Calculated properties

HSE06 on r2SCAN geometries predicts that an O atom (bonded to 4 In; 3.58 Å from the defect) at interstitial H (charge -1; as a hydroxyl; nearest metals Zn at 2.4 Å, Zn at 2.4 Å, Zn at 2.5 Å, In at 2.5 Å and In at 3.1 Å) in amorphous In-Zn-O with In:Zn = 5:1 (remark: such values missed their lab check; a learned potential made the glass; metals trap two of the electrons, and in HSE06 such forms are almost never as stable as charge +1; includes a lasting rearrangement of the glass) has an electric quadrupole coupling constant C_Q of the O-17 nucleus of -2.55 MHz.
LAK on r2SCAN geometries predicts that an O atom (bonded to 3 Ga and 1 Zn; to 2 Ga and 1 Zn without the defect; 3.62 Å from the defect) at interstitial H (charge -1; as a hydroxyl; nearest metals Ga at 2.5 Å, Zn at 2.5 Å, Ga at 2.5 Å, Ga at 2.7 Å and Ga at 2.8 Å) in amorphous Ga-Zn-O with Ga:Zn = 2:1 (remark: such values missed their lab check; a learned potential made the glass; metals trap two of the electrons; the sign means little, as η is near 1) has an electric quadrupole coupling constant C_Q of the O-17 nucleus of 3.70 MHz.
LAK on r2SCAN geometries gives an O atom (bonded to 2 In and 1 Ga; 2.82 Å from the defect) at an O vacancy (charge +2; the missing O was bonded to 4 In; nearest metals In at 2.1 Å, In at 2.2 Å, In at 2.4 Å, In at 2.7 Å and In at 3.2 Å) in amorphous In-Ga-O with In:Ga = 2:1 (remark: such values missed their lab check; a learned potential made the glass; the sign means little, as η is near 1) an electric quadrupole coupling constant C_Q of the O-17 nucleus of -5.19 MHz.
LAK on r2SCAN geometries predicts that an O atom (bonded to 4 Zn; 3.89 Å from the defect) at an O vacancy holding one H (charge -1; as H on metal; the missing O was bonded to 1 Ga and 3 Zn; nearest metals Zn at 1.8 Å, Zn at 1.9 Å, Zn at 1.9 Å, Ga at 2.3 Å and Zn at 3.2 Å) in amorphous Ga-Zn oxide (Ga:Zn = 1:2) (remark: such values missed their lab check; a learned potential made the glass; metals trap two of the electrons, and in HSE06 such forms are almost never as stable as charge +1) has an electric quadrupole coupling constant C_Q of the O-17 nucleus of 2.15 MHz.
LAK on r2SCAN geometries predicts that an O atom (bonded to 1 Ga and 2 Zn; 2.44 Å from the defect) at an O vacancy holding one H (charge -1; as H on metal; the missing O was bonded to 3 Ga and 1 Zn; nearest metals Ga at 1.5 Å, Ga at 1.8 Å, Zn at 2.2 Å, Ga at 2.4 Å and Zn at 3.4 Å) in amorphous In-Ga-Zn-O (In:Ga:Zn = 1:4:1) (remark: such values missed their lab check; a learned potential made the glass; it may ionize in a larger cell; metals trap two of the electrons, and in HSE06 such forms are almost never as stable as charge +1) has an electric quadrupole coupling constant C_Q of the O-17 nucleus of 5.06 MHz.
LAK on r2SCAN geometries gives an O atom (neighbours Zn at 2.01 Å (which has 4 O), In at 2.09 Å (5 O), In at 2.14 Å (6 O), Zn at 2.16 Å (3 O); 2.92 Å from the defect) at an O vacancy with one H 2.8 Å away (charge -1; as H on metal; the missing O was bonded to 2 Ga and 2 Zn; the metals nearest to the vacant site are Ga at 1.5 Å, Ga at 1.6 Å, Zn at 2.5 Å, Zn at 2.8 Å and Ga at 3.6 Å) in a-InGaZnO4 at a low density of 5.24 g/cm³ (remark: such values missed their lab check; a learned potential made the glass; metals trap two of the electrons, and in HSE06 such forms are almost never as stable as charge +1) an electric quadrupole coupling constant C_Q of the O-17 nucleus of 2.20 MHz and an EFG asymmetry parameter η of 0.89.
HSE06 on r2SCAN geometries gives an O atom (bonded to 2 In and 2 Ga; 2.87 Å from the defect) at interstitial H (charge -1; as a hydroxyl; nearest metals Zn at 2.2 Å, In at 2.4 Å, In at 2.6 Å, In at 2.8 Å and Ga at 3.3 Å) in amorphous In-Ga-Zn-O (In:Ga:Zn = 2:3:1) (remark: such values missed their lab check; a learned potential made the glass; metals trap two of the electrons, and in HSE06 such forms are almost never as stable as charge +1) an electric quadrupole coupling constant C_Q of the O-17 nucleus of 2.59 MHz.
r²SCAN gives an O atom (bonded to 1 In, 1 Ga and 1 Zn; 3.91 Å from the defect) at interstitial H (charge -1; as a hydroxyl; nearest metals Ga at 2.5 Å, In at 2.6 Å, Zn at 2.6 Å, Zn at 3.0 Å and In at 3.1 Å) in amorphous In-Ga-Zn-O (In:Ga:Zn = 3:2:1) (remark: such values missed their lab check; a learned potential made the glass; it may ionize in a larger cell; metals trap two of the electrons, and in HSE06 such forms are almost never as stable as charge +1; includes a lasting rearrangement of the glass) an electric quadrupole coupling constant C_Q of the O-17 nucleus of 5.17 MHz and an EFG asymmetry parameter η of 0.52.
HSE06 on r2SCAN geometries gives an O atom (bonded to 1 In and 2 Ga; to 1 In and 3 Ga without the defect; 2.86 Å from the defect) at interstitial H (charge +1; as a hydroxyl; nearest metals Ga at 2.3 Å, Ga at 2.5 Å, Ga at 2.7 Å, In at 2.9 Å and In at 3.1 Å) in amorphous In-Ga-O with In:Ga = 1:5 (remark: such values missed their lab check; a learned potential made the glass) an electric quadrupole coupling constant C_Q of the O-17 nucleus of 5.22 MHz.
LAK on r2SCAN geometries gives an O atom (bonded to 2 In and 1 Zn; 3.29 Å from the defect) at an O vacancy holding two H (charge 0; as two H on metals; the missing O was bonded to 2 In and 1 Zn; nearest metals Zn at 2.0 Å, In at 2.1 Å, Zn at 2.9 Å, In at 3.1 Å and Zn at 3.4 Å) in amorphous In-Ga-Zn-O (In:Ga:Zn = 2:1:2) (remark: such values missed their lab check; a learned potential made the glass; includes a lasting rearrangement of the glass; the sign means little, as η is near 1) an electric quadrupole coupling constant C_Q of the O-17 nucleus of 2.99 MHz.
HSE06 on r2SCAN geometries gives an O atom (bonded to 4 In; 2.96 Å from the defect) at an O vacancy with one H 3.3 Å away (charge -1; as H on metal; the missing O was bonded to 3 In and 1 Zn; the metals nearest to the vacant site are In at 1.7 Å, In at 2.1 Å, In at 2.5 Å, In at 2.7 Å and Zn at 3.7 Å) in amorphous In-Ga-Zn-O (In:Ga:Zn = 3:1:2) (remark: such values missed their lab check; a learned potential made the glass; it may ionize in a larger cell; metals trap two of the electrons, and in HSE06 such forms are almost never as stable as charge +1) an electric quadrupole coupling constant C_Q of the O-17 nucleus of 2.81 MHz.
LAK on r2SCAN geometries gives an O atom (bonded to 4 Zn at 1.95 to 2.07 Å) in amorphous In-Ga-Zn oxide (In:Ga:Zn = 5:1:6) (defect-free, quenched sample 5) (remark: such values missed their lab check; a learned potential made the glass) an electric quadrupole coupling constant C_Q of the O-17 nucleus of 1.97 MHz.